First-principles data

Formula; Case; Method; Remark; Result
CC(O)CC(C)O* dissociation into CC(C)O* and CCO* on Mo(321); -; harmonic transition-state theory on RPBE//rev-vdW-DF2; -; "log10(k1/s⁻¹), forward step, T = 200 °C 1.7; log10(k1/s⁻¹), forward step, T = 300 °C 3.8; log10(k1/s⁻¹), forward step, T = 400 °C 5.3; log10 of the reverse reaction rate per site in s⁻¹ at unit coverages and 300 °C 0.3"
Ir(211): cyclo[CCHCH(O)CHCH]* → cyclo[CCCH(O)CHCH]* + H*; -; harmonic transition-state theory on RPBE//rev-vdW-DF2; -; "log10(k1/s⁻¹), forward step, T = 200 °C 3.8; log10(k1/s⁻¹), forward step, T = 300 °C 5.5; log10(k1/s⁻¹), forward step, T = 400 °C 6.6; log10 of the reverse reaction rate per site in s⁻¹ at unit coverages and 300 °C 4.3"
surface step MoI2* + H* ⟶ MoI* + HI* on Mo3Si(110) terminated by Si; -; harmonic transition-state theory on r²SCAN+rVV10//rev-vdW-DF2; "the same calculation in rev-vdW-DF2 missed its lab check on barriers; probably too high; only an estimate, as no saddle converged"; "log10 k_fwd (s⁻¹ per site, unit coverages) at 200 °C -4.3; log10 k_fwd (s⁻¹ per site, unit coverages) at 300 °C -0.9; log10 k_fwd (s⁻¹ per site, unit coverages) at 400 °C 1.5; log10 of the reverse reaction rate per site in s⁻¹ at unit coverages and 300 °C 11.4"
Al(CH3CH(CH3)O)Cl* → AlCl* + CH3CH(CH3)O* on the Al-terminated Al3Ti(110) surface; -; harmonic transition-state theory on RPBE//rev-vdW-DF2; the saddle has no imaginary mode on a rigid slab; "log10(k1/s⁻¹), forward step, T = 200 °C 5.0; log10(k1/s⁻¹), forward step, T = 300 °C 6.4; log10(k1/s⁻¹), forward step, T = 400 °C 7.3; log10 of the reverse reaction rate per site in s⁻¹ at unit coverages and 300 °C 10.0"
HBr* → Br* + H* on Al-terminated Al3Ta(110); -; harmonic transition-state theory on optB88-vdW//rev-vdW-DF2; the same calculation in rev-vdW-DF2 missed its lab check on barriers; "log10(k1/s⁻¹), forward step, T = 200 °C 12.1; log10(k1/s⁻¹), forward step, T = 300 °C 12.2; log10(k1/s⁻¹), forward step, T = 400 °C 12.2; log10 of the reactive sticking coefficient at 300 °C -0.1"
H-transfer step from adsorbed CH2CH(CH2)O to the Rh(211) surface, CH2CH(CH2)O* → CH2CH(CH)O* + H*; -; harmonic transition-state theory on r²SCAN+rVV10//rev-vdW-DF2; "the same calculation in rev-vdW-DF2 missed its lab check on barriers; the slab's lower magnetic state isn't used"; "log10(k1/s⁻¹), forward step, T = 200 °C 11.9; log10(k1/s⁻¹), forward step, T = 300 °C 12.1; log10(k1/s⁻¹), forward step, T = 400 °C 12.2; log10 of the reverse reaction rate per site in s⁻¹ at unit coverages and 300 °C 6.3"
reaction TiBr4* + SiCl3* → TiBr3* + SiBrCl3* on Si-terminated TiSi(210) (axes b < c < a); -; harmonic transition-state theory on optB88-vdW//rev-vdW-DF2; "the same calculation in rev-vdW-DF2 missed its lab check on barriers; close to its periodic image, so may depend on the cell's size; a lower path, on which other bonds change too, may exist; the barrier may be too low, as DFT didn't follow the whole path"; "log10 k_fwd (s⁻¹ per site, unit coverages) at 200 °C -6.4; log10 k_fwd (s⁻¹ per site, unit coverages) at 300 °C -3.2; log10 k_fwd (s⁻¹ per site, unit coverages) at 400 °C -1.0; log10 of the reverse reaction rate per site in s⁻¹ at unit coverages and 300 °C 9.2"
reaction (MeCp)* + O* → cyclo[C(CH2)CHCHCHCH]* + OH* on Ru(0001); -; harmonic transition-state theory on RPBE//rev-vdW-DF2; -; "log10 k_fwd (s⁻¹ per site, unit coverages) at 200 °C -0.6; log10 k_fwd (s⁻¹ per site, unit coverages) at 300 °C 1.7; log10 k_fwd (s⁻¹ per site, unit coverages) at 400 °C 3.3; log10 of the reverse reaction rate per site in s⁻¹ at unit coverages and 300 °C 4.1"
reaction Ni(tmeda)Cl2* + H* → Ni(tmeda)Cl* + HCl* on Ni-terminated δ-Ni2Si(100) (axes b < a < c); tmeda: tetramethylethylenediamine; harmonic transition-state theory on optB88-vdW//rev-vdW-DF2; "the same calculation in rev-vdW-DF2 missed its lab check on barriers; only an estimate, as no saddle converged"; "log10 k_fwd (s⁻¹ per site, unit coverages) at 200 °C 3.7; log10 k_fwd (s⁻¹ per site, unit coverages) at 300 °C 5.6; log10 k_fwd (s⁻¹ per site, unit coverages) at 400 °C 7.0; log10 of the reverse reaction rate per site in s⁻¹ at unit coverages and 300 °C 2.8"
reaction star-C4* → CCC* + C* on Si-terminated MnP-type RhSi(011) (axes b < a < c); star-C4: three bare carbon atoms around a fourth; harmonic transition-state theory on RPBE//rev-vdW-DF2; -; "log10(k1/s⁻¹), forward step, T = 200 °C 3.7; log10(k1/s⁻¹), forward step, T = 300 °C 5.4; log10(k1/s⁻¹), forward step, T = 400 °C 6.6; log10 of the reverse reaction rate per site in s⁻¹ at unit coverages and 300 °C 0.9"
breakdown of CH3CH already adsorbed on Al/Co-terminated CoAl(110) into CH3* and CH*; -; harmonic transition-state theory on rev-vdW-DF2; this method missed its lab check on barriers; "log10(k1/s⁻¹), forward step, T = 200 °C -0.1; log10(k1/s⁻¹), forward step, T = 300 °C 2.1; log10(k1/s⁻¹), forward step, T = 400 °C 3.7; log10 of the reverse reaction rate per site in s⁻¹ at unit coverages and 300 °C 0.5"
the reaction Al(CH3CH(CH2)CH3)2(N(CH3)2)* → Al(CH3CH(CH2)CH3)2* + N(CH3)2* on Al-terminated γ-TiAl(110); -; harmonic transition-state theory on optB88-vdW//rev-vdW-DF2; the same calculation in rev-vdW-DF2 missed its lab check on barriers; "log10(k1/s⁻¹), forward step, T = 200 °C 6.6; log10(k1/s⁻¹), forward step, T = 300 °C 7.8; log10(k1/s⁻¹), forward step, T = 400 °C 8.6; log10 of the reverse reaction rate per site in s⁻¹ at unit coverages and 300 °C 7.6; log10 of the reactive sticking coefficient at 300 °C 0.0"
reaction Ni(tmeda)Cl2* → Ni(CH3N(CH2)CH2CH2N(CH3)CH3)Cl2* + H* on Al/Ni-terminated NiAl(110) precovered with 12.2 Al per nm²; 1.64 nm² cell, tmeda: tetramethylethylenediamine; harmonic transition-state theory on rev-vdW-DF2; "this method missed its lab check on clean surfaces' barriers; an adsorbed state may be short-lived; it may split as it lands; only an estimate, as no saddle converged; may be too fast, as any rise to the separated fragments isn't counted"; "log10(k1/s⁻¹), forward step, T = 200 °C 5.1; log10(k1/s⁻¹), forward step, T = 300 °C 6.2; log10(k1/s⁻¹), forward step, T = 400 °C 7.0"
reaction Ni(cyclo[CCHCHCHCH])(CH2CHCH2)* → Ni(CH2CHCH2)* + cyclo[CCHCHCHCH]* on Ni/Si-terminated NiSi(111); -; harmonic transition-state theory on optB88-vdW//rev-vdW-DF2; "the same calculation in rev-vdW-DF2 missed its lab check on barriers; the barrier may be far too high, as the path may not begin at the reactant's lowest pose; DFT didn't follow the whole path"; "log10(k1/s⁻¹), forward step, T = 200 °C 7.0; log10(k1/s⁻¹), forward step, T = 300 °C 7.9; log10(k1/s⁻¹), forward step, T = 400 °C 8.5; log10 of the reverse reaction rate per site in s⁻¹ at unit coverages and 300 °C 4.0"
the reaction CH3CH(O)CHN(CH2)CH2* → CH3CHCHN(CH2)CH2* + O* on Si-terminated NiSi2(111); -; harmonic transition-state theory on r²SCAN+rVV10//rev-vdW-DF2; the same calculation in rev-vdW-DF2 missed its lab check on barriers; "log10(k1/s⁻¹), forward step, T = 200 °C 2.7; log10(k1/s⁻¹), forward step, T = 300 °C 4.7; log10(k1/s⁻¹), forward step, T = 400 °C 6.0"
the reaction SiH2I2* → SiH2I* + I* on Si-terminated tetragonal MoSi2(112) precovered with 12.1 O per nm²; 1.24 nm² cell; harmonic transition-state theory on optB88-vdW//rev-vdW-DF2; "the same calculation in rev-vdW-DF2 missed its lab check on clean surfaces' barriers; the surface itself rearranges; the layer has a lower arrangement that the search missed; the barrier may be too high, as the path starts above the reactants' lowest state; the layer rearranges into a higher form than its reference, and a lower one may exist; may include a further rebuilding of the surface"; "log10(k1/s⁻¹), forward step, T = 200 °C -30.0; log10(k1/s⁻¹), forward step, T = 300 °C -22.6; log10(k1/s⁻¹), forward step, T = 400 °C -17.3; log10 of the reverse reaction rate per site in s⁻¹ at unit coverages and 300 °C -25.2"